Calculated properties

amorphous SiO2 surface with OH at an areal density of 4.1 nm⁻², C atom (in a molecule with no bond to the surface; bonded to 2 H and 2 C) of intact adsorbed EtCOOH, adsorbed at a surface density of 0.69 × 10¹⁴ per cm²
functional: HSE06 ΔSCF on r2SCAN+rVV10 geometries
remark: its lab check passed, but had no case like this; one small patch, and a learned potential made the glass; the surface is metastable, as it has a lower form
C 1s XPS binding energy referred to the vacuum level of the surface before adsorption and calibrated to a single measured peak: 290.61 eV

gaseous bis(ethylcyclopentadienyl)ruthenium (Ru(EtCp)2), C atom (bonded to H, 2 C and Ru; the lower in binding energy of 2 such; one of 4 alike), gas phase, single molecule
functional: r2SCAN ΔSCF on r2SCAN+rVV10 geometries
remark: its lab check passed, but lacked some of these elements
vacuum-referenced C 1s core-level binding energy calibrated against one experimental peak: 289.76 eV
C 1s core-level shift with respect to C bound to 4 H atoms in gaseous CH4: -1.08 eV
initial-state C 1s chemical shift referenced to C bonded to 4 H atoms in the free CH4 molecule: 0.74 eV
screening term in ΔE_B(C 1s) relative to C bound to 4 H in CH4(g): -1.82 eV

clean α-Al2O3(0001) slab, C atom (bonded to N and 3 C; C-N 1.50 Å, C-C 1.52 to 1.53 Å) of intact adsorbed W(NtBu)2(NMe2)2, adsorbed at a surface density of 0.73 × 10¹⁴ per cm²
functional: r2SCAN ΔSCF on r2SCAN+rVV10 geometries
remark: its lab check passed, but had no case like this
C 1s XPS binding energy referred to the vacuum level of the surface before adsorption and calibrated to a single measured peak: 291.29 eV

gaseous methoxo(methyl)bis(methylcyclopentadienyl)zirconium (Zr(MeCp)2Me(OMe)), C atom (bonded to 3 H and O), gas phase, single molecule
functional: RPBE ΔSCF on r2SCAN+rVV10 geometries
remark: its lab check passed, but lacked some of these elements
vacuum-referenced C 1s core-level binding energy calibrated against one experimental peak: 291.59 eV
C 1s core-level shift with respect to C bound to 4 H atoms in gaseous CH4: 0.74 eV